Calculated properties

formula & symmetry & functional & theoretical E$_{g}$^dir [eV] \\
\hline
GaPH$_{2}$Cl$_{2}$ & Imm2 & hybrid DFT (HSE06) & 4.31 \\
brannerite-type cadmium metavanadate & C2/m & hybrid DFT (HSE06) & 3.75 \\
Sr2Be2AsP3 & Imm2 & hybrid DFT (HSE06) & 0.58 \\
Tl$_{2}$NiSiSe$_{4}$ & I4/mcm & hybrid DFT (HSE06) & 1.12 \\
rubidium hexafluorostannate (Rb$_{2}$SnF$_{6}$) & P$\bar{3}$m1 & hybrid DFT (HSE06) & 7.93 \\
LiHgBS3 & Cc & hybrid DFT (HSE06) & 3.64 \\
CeThO$_{4}$ & R$\bar{3}$m & hybrid DFT (HSE06) & 3.61 \\
Cs3InP2 & C2/m & hybrid DFT (HSE06) & 1.43 \\